Computed values

* Mg3CdB8 [P6/mmm]: RPA@r2SCAN energy of mixing from MgB2 and CdB2 in the P6/mmm structure 8.901 meV/atom